First-principles data

[HSE06 hybrid DFT] chalcopyrite CdGeP2 (I-42d), -2% biaxial strain in the (110) plane (remark: without LO-TO splitting): top zone-centre optical mode = 408 cm-1